First-principles data

Formula; Symmetry; System; Theory; Remark; Result
Te2SO7; Pmn21; interstitial Li, in the growth that favours it most; r²SCAN+rVV10 with HSE06 band edges; "further charges may be stable; The perfect crystal gains by a distortion that a defect or a carrier set off in another calculation, so it is probably unstable at 0 K, and these numbers are for the undistorted form"; defect formation energy of the +1 charge state for EF at the valence band edge -1.51 eV
Bi3B5O12; Pnma; Pb on Bi's site, site 4c at 0.04 0.25 0.19, in the growth that favours it most; r²SCAN+rVV10 with HSE06 band edges; further charges may be stable; energy of defect formation with the Fermi level at the gap centre -0.04 eV
DyFe₂SiC (112); Cmcm; terminated by Fe over Si; DFT-r2SCAN; 4f moments left out; site-projected magnetic moment of the outermost Fe atoms 2.11 μ_B
thiospinel CoRh₂S₄; -; neutral Rh monovacancy, in the rhodium-rich limit; DFT-r2SCAN; -; formation energy without structural relaxation 3.70 eV
UH₁₂C₈O₆ (001); P1̄; terminated by half a layer of U over O, from the bulk band edges; DFT-HSE06; -; electron affinity χ 1.89 eV
Ti₂Mn₂CoIrSi₂ (100); P4̄m2; terminated by TiMnCoSi over TiMnIrSi, from the bulk band edges; DFT-r2SCAN; -; electron affinity χ 4.05 eV
β-silicon nitride; -; N monovacancy; PBE0; -; "(+3/+1) defect level above the top of the valence band 0.94 eV; (+1/0) defect level above the top of the valence band 3.23 eV; (0/-1) defect level above the top of the valence band 3.39 eV; (-1/-2) defect level above the top of the valence band 5.44 eV; (-2/-3) defect level above the top of the valence band 5.81 eV"
ScPtₓNi₁₋ₓSn (x = 0.238); P6̄2m; random solid solution; DFT-r2SCAN; -; "ΔE_mix 4.9 meV/atom; enthalpic interaction parameter 0.080 eV per shared site; ρ 7.81 g/cm3; volume expansion relative to Vegard's rule 0.3 %"
Ba₃SrTi₄O₁₂; I4mm; neutral O monovacancy, Wyckoff 8c, x = 0.25, y = 0.25, z = 0.48, oxygen-rich; DFT-r2SCAN; -; formation enthalpy 5.17 eV
Ruddlesden–Popper Nd₂Ti₂O₅S₂; -; S monovacancy, optimal growth conditions for forming the defect; r²SCAN with HSE06 band edges; further charges may be stable; "defect formation energy of the +2 charge state for EF at the valence band edge -2.01 eV; defect formation energy of the +1 charge state for EF at the valence band edge 0.01 eV; defect formation energy of the 0 charge state for EF at the valence band edge 2.04 eV"
NbAs₁₋ₓPₓ (x = 0.5); I4₁md; random solid solution; DFT-r2SCAN; -; "avg. NN spacing (Nb–As) 2.61 Å; avg. NN spacing (Nb–P) 2.56 Å"
Mg₇In (101); I4/mmm; terminated by In over Mg and, on the other side, terminated by Mg over Mg, Mg, Mg, Mg, Mg and Mg; DFT-r2SCAN; -; "avg. surface energy γs 0.85 J m-2; mean tensile surface stress τ (in-plane average) 0.4 N/m"
Mo₂SeS₃; P3m1; Mo monovacancy, 1b site (1/3, 2/3, 0.49), under the growth conditions most favorable for the defect; r²SCAN+rVV10 with HSE06 band edges; -; energy of defect formation with the Fermi level at the gap centre 4.19 eV
cubic zirconium oxysulfide; -; Er on the Zr site, optimal growth conditions for forming the defect; r²SCAN with HSE06 band edges; further charges may be stable; energy of defect formation with the Fermi level at the gap centre 0.30 eV
GeₓZn₁₋ₓSe (x = 0.625); Pnma; random solid solution; r²SCAN+rVV10; "The cell didn't keep the structure that is given, since its atoms moved up to 1.7 Å from their sites and it was strained by 10%, so its values are those of a distorted form; The semilocal gap was 0.05 eV narrower at other k-points than at the end members' valleys, so the gap is too wide by about that"; heat of formation -0.31 eV per atom
La₄N₂Se₃; C2/c; C on the N site; r²SCAN+rVV10 with HSE06 band edges; -; "unpaired-electron count n_unp at a net charge of +3 0.00; unpaired-electron count n_unp at a net charge of +2 1; unpaired-electron count n_unp at a net charge of +1 0.00; unpaired-electron count n_unp at a net charge of -1 0.00"